Task: estimate the r²SCAN result for Sc5ZrN6 in C2/m, monoclinic.
Answer: bare intraband plasma frequency ħω_p 4.31 eV, lowest principal unscreened plasma frequency 4.25 eV, lowest plasmon frequency 1.53 eV, extent of the optically clear region above the plasmon energy 0.94 eV, solar-weighted absorptance of an optically thick sample 57 % and daylight transmittance of a 10 nm film 88 %

Task: estimate the r²SCAN result for Co2CrSi in Fm-3m.
Answer: bare intraband plasma frequency ħω_p 3.06 eV, lowest plasmon frequency 21.39 eV, solar-weighted absorptance of an optically thick sample 52 %, daylight transmittance of a 10 nm film 24 % and absorptive part ε_2 of the interband dielectric function averaged from 800 to 2500 nm 20

Task: estimate the r²SCAN result for Ca2AgGa2 in C2/m, monoclinic.
Answer: bare intraband plasma frequency ħω_p 3.08 eV, lowest principal unscreened plasma frequency 2.38 eV, lowest plasmon frequency 11.99 eV, −Re(ε)/Im(ε) at a wavelength of 633 nm 0.49, solar-weighted absorptance of an optically thick sample 39 % and daylight transmittance of a 10 nm film 31 %

Task: estimate the r²SCAN result for Y2ScRu2 in Immm, orthorhombic.
Answer: bare intraband plasma frequency ħω_p 3.54 eV, lowest principal unscreened plasma frequency 3.24 eV, lowest plasmon frequency 9.70 eV, solar-weighted absorptance of an optically thick sample 43 %, daylight transmittance of a 10 nm film 20 % and spectral width of the indefinite-permittivity range 0.00 eV

Task: estimate the r²SCAN result for TaW in Cm, monoclinic.
Answer: bare intraband plasma frequency ħω_p 6.57 eV, lowest principal unscreened plasma frequency 5.48 eV, solar-weighted absorptance of an optically thick sample 37 %, daylight transmittance of a 10 nm film 21 % and absorptive part ε_2 of the interband dielectric function averaged from 800 to 2500 nm 30

Q: What does r²SCAN give for Fe2Co4AlSi in R-3m, rhombohedral?
A: The bare intraband plasma frequency ħω_p is 5.54 eV, the lowest principal unscreened plasma frequency is 5.16 eV, the lowest plasmon frequency is 1.27 eV, the extent of the optically clear region above the plasmon energy is 0.00 eV, the solar-weighted absorptance of an optically thick sample is 41 % and the daylight transmittance of a 10 nm film is 11 %.

Task: estimate the r²SCAN result for YSc5Cu6 in Immm.
Answer: bare intraband plasma frequency ħω_p 4.55 eV, lowest principal unscreened plasma frequency 4.46 eV, lowest plasmon frequency 12.82 eV, −Re(ε)/Im(ε) at a wavelength of 633 nm 0.30, solar-weighted absorptance of an optically thick sample 39 % and daylight transmittance of a 10 nm film 49 %

Task: estimate the r²SCAN result for LaRh2Sn in R-3m, rhombohedral.
Answer: bare intraband plasma frequency ħω_p 4.14 eV, lowest principal unscreened plasma frequency 3.39 eV, lowest plasmon frequency 11.15 eV, solar-weighted absorptance of an optically thick sample 43 %, daylight transmittance of a 10 nm film 23 % and spectral width of the indefinite-permittivity range 0.00 eV

Task: estimate the r²SCAN result for TiCu3Ga in Cmcm, orthorhombic.
Answer: bare intraband plasma frequency ħω_p 3.92 eV, lowest principal unscreened plasma frequency 3.22 eV, lowest plasmon frequency 14.78 eV, solar-weighted absorptance of an optically thick sample 47 %, daylight transmittance of a 10 nm film 30 % and spectral width of the indefinite-permittivity range 0.00 eV

Task: estimate the r²SCAN result for Sr3AlGe3 in C2/m, monoclinic.
Answer: bare intraband plasma frequency ħω_p 1.52 eV, lowest principal unscreened plasma frequency 1.16 eV, lowest plasmon frequency 12.42 eV, solar-weighted absorptance of an optically thick sample 56 %, daylight transmittance of a 10 nm film 28 % and spectral width of the indefinite-permittivity range 0.00 eV

Task: estimate the r²SCAN result for RhPdPt in P3m1, trigonal.
Answer: bare intraband plasma frequency ħω_p 7.27 eV, lowest principal unscreened plasma frequency 6.75 eV, −Re(ε)/Im(ε) at a wavelength of 633 nm 1.0, solar-weighted absorptance of an optically thick sample 20 %, daylight transmittance of a 10 nm film 16 % and spectral width of the indefinite-permittivity range 0.00 eV

Task: estimate the r²SCAN result for RuRhIn2 in P4/mmm, tetragonal.
Answer: bare intraband plasma frequency ħω_p 4.92 eV, lowest principal unscreened plasma frequency 4.73 eV, lowest plasmon frequency 12.65 eV, solar-weighted absorptance of an optically thick sample 46 %, daylight transmittance of a 10 nm film 30 % and spectral width of the indefinite-permittivity range 0.00 eV

Task: estimate the r²SCAN result for WCo3Ni4 in I4/mmm.
Answer: bare intraband plasma frequency ħω_p 3.70 eV, lowest principal unscreened plasma frequency 2.46 eV, −Re(ε)/Im(ε) at a wavelength of 633 nm 0.17, solar-weighted absorptance of an optically thick sample 34 %, daylight transmittance of a 10 nm film 11 % and spectral width of the indefinite-permittivity range 0.00 eV

Task: estimate the r²SCAN result for Ca2Ag3Al5 in P-4m2, tetragonal.
Answer: bare intraband plasma frequency ħω_p 5.22 eV, lowest principal unscreened plasma frequency 3.95 eV, lowest plasmon frequency 11.73 eV, −Re(ε)/Im(ε) at a wavelength of 633 nm 0.24, solar-weighted absorptance of an optically thick sample 34 % and daylight transmittance of a 10 nm film 19 %

Task: estimate the r²SCAN result for La8Ga2Si in C2/m, monoclinic.
Answer: bare intraband plasma frequency ħω_p 2.15 eV, lowest principal unscreened plasma frequency 2.02 eV, lowest plasmon frequency 11.75 eV, −Re(ε)/Im(ε) at a wavelength of 633 nm 0.26, solar-weighted absorptance of an optically thick sample 36 % and daylight transmittance of a 10 nm film 19 %

Task: estimate the r²SCAN result for CaMgAuZn in F-43m, cubic.
Answer: bare intraband plasma frequency ħω_p 6.91 eV, lowest plasmon frequency 11.49 eV, −Re(ε)/Im(ε) at a wavelength of 633 nm 3.3, solar-weighted absorptance of an optically thick sample 16 %, daylight transmittance of a 10 nm film 49 % and absorptive part ε_2 of the interband dielectric function averaged from 800 to 2500 nm 38

Task: estimate the r²SCAN result for Ca2LaNi4Al2 in C2/m, monoclinic.
Answer: bare intraband plasma frequency ħω_p 3.58 eV, lowest principal unscreened plasma frequency 2.66 eV, lowest plasmon frequency 11.98 eV, −Re(ε)/Im(ε) at a wavelength of 633 nm 0.33, solar-weighted absorptance of an optically thick sample 39 % and daylight transmittance of a 10 nm film 30 %

Q: What does r²SCAN give for Ba6O5F in C2/m?
A: The bare intraband plasma frequency ħω_p is 2.89 eV, the lowest principal unscreened plasma frequency is 2.83 eV, the lowest plasmon frequency is 1.55 eV, the extent of the optically clear region above the plasmon energy is 3.05 eV, the solar-weighted absorptance of an optically thick sample is 65 % and the daylight transmittance of a 10 nm film is 98 %.

Q: What does r²SCAN give for Mg8PdAg2 in C2/m, monoclinic?
A: The bare intraband plasma frequency ħω_p is 6.40 eV, the lowest principal unscreened plasma frequency is 5.57 eV, the lowest plasmon frequency is 10.17 eV, the −Re(ε)/Im(ε) at a wavelength of 633 nm is 0.90, the solar-weighted absorptance of an optically thick sample is 20 % and the daylight transmittance of a 10 nm film is 23 %.

Q: What does r²SCAN give for Ba2Ru2Ge2C in C2/m?
A: The bare intraband plasma frequency ħω_p is 3.19 eV, the lowest principal unscreened plasma frequency is 2.04 eV, the lowest plasmon frequency is 11.51 eV, the solar-weighted absorptance of an optically thick sample is 57 %, the daylight transmittance of a 10 nm film is 38 % and the spectral width of the indefinite-permittivity range is 0.00 eV.

Q: What does r²SCAN give for Pd2SnSe3 in P-3m1, trigonal?
A: The bare intraband plasma frequency ħω_p is 3.43 eV, the lowest principal unscreened plasma frequency is 3.09 eV, the lowest plasmon frequency is 18.29 eV, the solar-weighted absorptance of an optically thick sample is 41 %, the daylight transmittance of a 10 nm film is 21 % and the spectral width of the indefinite-permittivity range is 0.00 eV.

Q: What does r²SCAN give for Y2Pt2Zn15 in R-3m?
A: The bare intraband plasma frequency ħω_p is 4.26 eV, the lowest principal unscreened plasma frequency is 3.90 eV, the lowest plasmon frequency is 13.72 eV, the −Re(ε)/Im(ε) at a wavelength of 633 nm is 0.61, the solar-weighted absorptance of an optically thick sample is 32 % and the daylight transmittance of a 10 nm film is 28 %.

Task: estimate the r²SCAN result for Mg2CuAu5 in Pbam.
Answer: bare intraband plasma frequency ħω_p 7.17 eV, lowest principal unscreened plasma frequency 7.07 eV, −Re(ε)/Im(ε) at a wavelength of 633 nm 1.4, solar-weighted absorptance of an optically thick sample 21 %, daylight transmittance of a 10 nm film 37 % and spectral width of the indefinite-permittivity range 0.00 eV

Task: estimate the r²SCAN result for ScPd2Ga2 in Pmmn.
Answer: bare intraband plasma frequency ħω_p 4.73 eV, lowest principal unscreened plasma frequency 3.75 eV, lowest plasmon frequency 12.14 eV, −Re(ε)/Im(ε) at a wavelength of 633 nm 0.32, solar-weighted absorptance of an optically thick sample 39 % and daylight transmittance of a 10 nm film 32 %

Q: What does r²SCAN give for Mg3ZnBi in P2_1/m, monoclinic?
A: The bare intraband plasma frequency ħω_p is 4.15 eV, the lowest principal unscreened plasma frequency is 3.46 eV, the lowest plasmon frequency is 12.48 eV, the −Re(ε)/Im(ε) at a wavelength of 633 nm is 0.09, the solar-weighted absorptance of an optically thick sample is 38 % and the daylight transmittance of a 10 nm film is 15 %.

Q: What does r²SCAN give for Sc3HfIr4 in I4/mmm, tetragonal?
A: The bare intraband plasma frequency ħω_p is 5.61 eV, the lowest principal unscreened plasma frequency is 2.94 eV, the lowest plasmon frequency is 13.02 eV, the −Re(ε)/Im(ε) at a wavelength of 633 nm is 0.39, the solar-weighted absorptance of an optically thick sample is 41 % and the daylight transmittance of a 10 nm film is 40 %.

Task: estimate the r²SCAN result for ScZr2InN in P4/mmm, tetragonal.
Answer: bare intraband plasma frequency ħω_p 3.38 eV, lowest principal unscreened plasma frequency 3.12 eV, lowest plasmon frequency 13.14 eV, solar-weighted absorptance of an optically thick sample 49 %, daylight transmittance of a 10 nm film 17 % and spectral width of the indefinite-permittivity range 0.00 eV

Task: estimate the r2SCAN+U result for NiRhO2 in R-3m, rhombohedral.
Answer: bare intraband plasma frequency ħω_p 5.42 eV, lowest principal unscreened plasma frequency 2.83 eV, lowest plasmon frequency 22.13 eV, −Re(ε)/Im(ε) at a wavelength of 633 nm 1.0, solar-weighted absorptance of an optically thick sample 34 % and daylight transmittance of a 10 nm film 54 %

Task: estimate the r²SCAN result for IrPtZn4Ge2 in P-6m2, hexagonal.
Answer: bare intraband plasma frequency ħω_p 4.58 eV, lowest principal unscreened plasma frequency 1.58 eV, lowest plasmon frequency 16.94 eV, solar-weighted absorptance of an optically thick sample 47 %, daylight transmittance of a 10 nm film 25 % and spectral width of the indefinite-permittivity range 0.00 eV

Q: What does r²SCAN give for Ca2Ni3 in Immm?
A: The bare intraband plasma frequency ħω_p is 3.37 eV, the lowest principal unscreened plasma frequency is 2.61 eV, the lowest plasmon frequency is 6.55 eV, the −Re(ε)/Im(ε) at a wavelength of 633 nm is 0.08, the solar-weighted absorptance of an optically thick sample is 44 % and the daylight transmittance of a 10 nm film is 30 %.

Task: estimate the r²SCAN result for Ni5GeSb in P4/mmm, tetragonal.
Answer: bare intraband plasma frequency ħω_p 4.05 eV, lowest principal unscreened plasma frequency 3.79 eV, lowest plasmon frequency 17.52 eV, −Re(ε)/Im(ε) at a wavelength of 633 nm 0.57, solar-weighted absorptance of an optically thick sample 36 % and daylight transmittance of a 10 nm film 29 %

Q: What does r²SCAN give for Y4GeSiS2 in I-4m2, tetragonal?
A: The bare intraband plasma frequency ħω_p is 2.02 eV, the lowest plasmon frequency is 16.50 eV, the solar-weighted absorptance of an optically thick sample is 60 %, the daylight transmittance of a 10 nm film is 43 %, the spectral width of the indefinite-permittivity range is 0.00 eV and the absorptive part ε_2 of the interband dielectric function averaged from 800 to 2500 nm is 16.